Computed values

compound; symmetry; functional; formation energy [eV atom⁻¹]
WRh3; P63/mmc; r2SCAN; -0.3